Simulation summary

## CsK3Au2Bi2 (Pm)
DFT-PBEsol results
bulk modulus: 16 GPa

## LaTlSe2 (R-3m)
SevenNet-l3i5 (machine-learned potential) results
bulk modulus: 35 GPa

## TaNb2Ga (P4/mmm)
DFT-HSE06 results
bulk modulus: 186 GPa

## Mg<sub>2</sub>V<sub>4</sub>CN (P-3m1, trigonal)
MACE-MPA-0 (machine-learned potential) results
bulk modulus: 119 GPa

## Sn<sub>3</sub>Si<sub>6</sub>C (Imm2, orthorhombic)
DFT-HSE06 results
bulk modulus: 84 GPa

## Pd<sub>5</sub>Pt (P4/mmm, tetragonal)
DFT-r2SCAN results
bulk modulus: 198 GPa

## BaO (barium oxide) (F-43m, cubic)
AFQMC results
bulk modulus: 54 GPa
measured: BaO (6-coordinated, Fm-3m): bulk modulus 66.2 GPa

## Pd<sub>3</sub>PtTe<sub>4</sub> (C2/m, monoclinic)
DFT-PBEsol results
bulk modulus: 121 GPa

## CuHg<sub>2</sub>AlTeS<sub>3</sub> (P1, triclinic)
DFT-PBEsol results
bulk modulus: 64 GPa

## B7N5P2 (I-4m2)
MACE-MPA-0 (machine-learned potential) results
remark: doubtful: it relaxed to a cell whose proportions differ from the given one's by over 8%
bulk modulus: 292 GPa

## RbNa<sub>2</sub>As (Fm-3m, cubic)
PET-MAD-S 1.6 (machine-learned potential) results
bulk modulus: 23 GPa

## TaNi<sub>5</sub> (Cmmm, orthorhombic)
DFT-PBEsol results
bulk modulus: 237 GPa

## Zr<sub>5</sub>NbN<sub>6</sub> (P-6m2, hexagonal)
DFT-PBEsol results
bulk modulus: 275 GPa

## TiSn<sub>3</sub>S<sub>6</sub>Te<sub>2</sub> (P3m1, trigonal)
HSE06+D3(BJ) results
bulk modulus: 42 GPa

## Na<sub>2</sub>HfF<sub>6</sub> (sodium hexafluorohafnate) (P-31m, trigonal)
DFT-PBEsol results
bulk modulus: 43 GPa

## Hf2SnN (R3m)
DFT-PBEsol results
bulk modulus: 163 GPa

## BaSnF4 (Amm2)
PET-MAD-S 1.6 (machine-learned potential) results
bulk modulus: 44 GPa

## BaAu<sub>2</sub>PbTe<sub>4</sub> (I222, orthorhombic)
DFT-HSE06 results
bulk modulus: 20 GPa

## SrLa<sub>2</sub> (I4/mmm, tetragonal)
DFT-PBEsol results
bulk modulus: 21 GPa

## Fr<sub>2</sub>AsOF<sub>5</sub> (I4mm, tetragonal)
DFT-PBEsol results
bulk modulus: 17 GPa

## SnHgS<sub>2</sub> (R3m, rhombohedral)
PET-MAD-S 1.6 (machine-learned potential) results
bulk modulus: 34 GPa

## Nb<sub>10</sub>ReNi (I4/mmm, tetragonal)
DFT-PBEsol results
bulk modulus: 201 GPa

## AsSe5F (P1)
rVV10 results
bulk modulus: 18 GPa

## HfIn<sub>6</sub> (Fm-3m, cubic)
DFT-HSE06 results
bulk modulus: 59 GPa

## YSc<sub>2</sub>Au<sub>3</sub> (P4/mmm, tetragonal)
PET-OMat-S (machine-learned potential) results
bulk modulus: 94 GPa

## Zr4S5Te3 (P3m1)
rVV10 results
bulk modulus: 34 GPa

## Zr<sub>2</sub>WSi<sub>2</sub> (P4/mbm, tetragonal)
DFT-PBEsol results
bulk modulus: 184 GPa

## TaNiCu<sub>4</sub> (F-43m, cubic)
DFT-PBEsol results
bulk modulus: 202 GPa

## K2LiScI2Br4 (I4/m)
DFT-PBEsol results
bulk modulus: 20 GPa

## MgSn<sub>8</sub> (I4/mmm, tetragonal)
DFT-PBEsol results
bulk modulus: 53 GPa

## TaWMo3 (I4mm)
EAM (force field) results
bulk modulus: 264 GPa

## Mg3BeN2O (P4/mmm)
DFT-PBEsol results
bulk modulus: 133 GPa